Calculated properties

Q: What does HSE03 give for the neutral point defect V_N in a sheet of AlN (aluminium nitride) (32-atom cell)?
A: The EA is 2.4 eV.

Q: What does PBE+D3 give for the (010) monoclinic Ga5P4As surface (No. 8) (7.8 Å film)?
A: The EA is 4.1 eV.

Q: What does DFT (r2SCAN) give for the (11-20) surface of trigonal ZnSiN2 (zinc silicon nitride) (No. 156) (4.6 Å film)?
A: The EA is 4.2 eV.

Task: estimate the HSE06@PBE result for the (100) alpha-cristobalite silicon dioxide surface (12.6 Å film).
Answer: EA 3.8 eV
Measurements on SiO2 (amorphous) find an electron affinity of 0.9 eV (298 K).

Q: What does DFT-PBE give for the (010) M'-type yttrium orthotantalate surface (11.1 Å film)?
A: The EA is 3.4 eV.

Task: estimate the DFT-PBEsol result for the (0001) phenacite-type germanium(IV) nitride surface (6.2 Å film).
Answer: EA 5.0 eV

Q: What does DFT-PBEsol give for the (11-20) rhombohedral Ga4AlSb5 surface (No. 160) (4.3 Å film)?
A: The EA is 3.9 eV.

Task: estimate the DFT-PBE result for the (11-20) trigonal Rb2PdC2 surface (No. 164) (10.7 Å film).
Answer: EA 1.3 eV

Q: What does DFT (LDA) give for the (11-20) rhombohedral CdHgSSe surface (No. 160) (4.3 Å film)?
A: The EA is 4.3 eV.

Task: estimate the HSE06@PBE result for a 2D sheet of monoclinic SnGeBi4Te8 (No. 12) (2 layers).
Answer: EA 4.1 eV

Task: estimate the HSE06@PBE result for the (11-20) trigonal GaAl2N3 surface (No. 156) (4.7 Å film).
Answer: EA 3.5 eV

Q: What does DFT-PBE give for the (11-20) surface of PtSeTe (P3m1) (3.9 Å film)?
A: The EA is 4.2 eV.